the Fe5Ni3(104) surface (space group #123) was studied in r2SCAN, where its E_surf equals 2.41 J m⁻².